Computed values

[r²SCAN+rVV10] bare TiN(100) surface, reaction MoCl5 → MoCl4* + Cl* at a full inhibitor layer of iodoethane (bound by EtI → C2H5* + I*; 1.7 per nm²), less one molecule per cell,, lateral cell area: 1.78 nm² (remark: not checked against measurements; its electronic state is in doubt; the inhibitors move aside, over an unknown barrier): energy change of reaction from isolated reactants to adsorbed products = -6.37 eV
[optB88-vdW//r²SCAN+rVV10] bare (111) face of copper, reaction HfCl4 → HfCl3* + Cl* at a full inhibitor layer of thiophene (bound by thiophene → C4H3S* + ½ H2; 4.7 per nm²), less one molecule per cell,, lateral cell area: 1.48 nm² (remark: not checked against measurements; the inhibitors move aside, over an unknown barrier): energy change of reaction from isolated reactants to adsorbed products = -0.36 eV
[r²SCAN+rVV10] a-HfO₂ with an OH site density of 6.7 sites/nm², reaction O-H* + HfCpCl3 → O-Hf(C5H5)Cl2* + HCl (HfCpCl3 = trichloro(cyclopentadienyl)hafnium) at a full inhibitor layer of acetylacetone (enol) (bound by Hacac + OH* → C5H7O2* + H2O; 3.3 per nm²), lateral cell area: 1.19 nm² (remark: not checked against measurements; a surface atom is drawn up, over an unknown barrier; one patch of a glass that a learned potential made): reaction energy including product desorption, relative to the separated reactants = 1.76 eV
[HSE06-D3(BJ)//r²SCAN+rVV10] amorphous MoO₃ with an OH density of 4.1 nm⁻², as a model of native Mo oxide, reaction O-[C4H12NSi]* + Ru(EtCp)2 → O-Ru(EtCp)* + [C4H12NSi]EtCp (Ru(EtCp)2 = bis(ethylcyclopentadienyl)ruthenium) at a full inhibitor layer of bis(dimethylamino)dimethylsilane (bound by SiMe2(NMe2)2 + H* → SiC4H12N* + C2H7N; 2.0 per nm²), lateral cell area: 1.46 nm² (remark: not checked against measurements; one patch of a glass that a learned potential made): reaction energy including product desorption, relative to the separated reactants = 3.18 eV
[r²SCAN+rVV10] a-SiO₂ with an OH site density of 4.1 sites/nm², reaction CoCp(CO)2 → Co(C5H5)(CO)* + CO (CoCp(CO)2 = dicarbonyl(cyclopentadienyl)cobalt) at a full inhibitor layer of (dimethylamino)trimethylsilane (bound by SiMe3(NMe2) + H* → SiC3H9* + C2H7N; 2.8 per nm²), less one molecule per cell,, lateral cell area: 1.45 nm² (remark: not checked against measurements; one patch of a glass that a learned potential made; the slab has a lower form): energy change of reaction from isolated reactants to adsorbed products = 1.55 eV, reaction energy including product desorption, relative to the separated reactants = 1.55 eV
[r²SCAN+rVV10] bare (0001) face of cobalt, reaction RuCp2 → C10H9Ru* + H* (by C-H scission; RuCp2 = bis(cyclopentadienyl)ruthenium), lateral cell area: 0.84 nm² (remark: not checked against measurements): adsorbed-product state energy with respect to the isolated reactants (with annealing of the surface) = -1.42 eV
[r²SCAN+rVV10] bare Ru(0001), reaction MeSO3H → O3SMe* + H* (by O-H scission; MeSO3H = methanesulfonic acid), 1.01 nm² cell (remark: not checked against measurements): energy change of reaction from isolated reactants to adsorbed products = -2.86 eV
[optB88-vdW//r²SCAN+rVV10] bare (110) face of tungsten, reaction C3H7O* → C3H7* + O* at a full inhibitor layer of isopropanol (bound by iPrOH → C3H7O* + ½ H2; 4.0 per nm²), lateral cell area: 1.48 nm² (remark: r2SCAN+rVV10 missed its lab check on layers' densities and losses; the products may lie far above their lowest places): heat of reaction at the DFT energy level (ΔE), to adsorbed products = -0.61 eV
[r²SCAN+rVV10] bare Mo(110), reaction [C4H9S]* + InCp → C5H5* + [C4H9S]In (InCp = (cyclopentadienyl)indium) at a full inhibitor layer of butanethiol (bound by BuSH → C4H9S* + ½ H2; 5.9 per nm²), less one molecule per cell,, 1.54 nm² cell (remark: not checked against measurements): reaction energy including product desorption, relative to the separated reactants = 2.17 eV
[r²SCAN+rVV10] Si₀.₅Ge₀.₅(100)-(2×1):H (1 H per dimer atom), reaction PH2(tBu) → PH(tBu)* + H* (PH2(tBu) = (tert-butyl)phosphine), lateral cell area: 1.22 nm² (remark: not checked against measurements; one random arrangement of the alloy): energy change of reaction from isolated reactants to adsorbed products = -0.43 eV
[r²SCAN+rVV10] Si-H/NH-terminated β-Si₃N₄(0001) (6.0 and 6.0 nm⁻², respectively), reaction N-H* + RuCp2 → N-Ru(C5H5)* + CpH (RuCp2 = bis(cyclopentadienyl)ruthenium), lateral cell area: 1.50 nm² (remark: not checked against measurements; other bonds change too): reaction energy including product desorption, relative to the separated reactants = 1.66 eV
[optB88-vdW//r²SCAN+rVV10] a-Al₂O₃ with an OH site density of 7.2 sites/nm², reaction MoCl5 → MoCl4* + Cl* at a full inhibitor layer of 1,2-ethanedithiol (bound by ethanedithiol + OH* → C2H5S2* + H2O; 2.7 per nm²), lateral cell area: 1.11 nm² (remark: not checked against measurements; one patch of a glass that a learned potential made; the slab has a lower form): energy change of reaction from isolated reactants to adsorbed products = -0.53 eV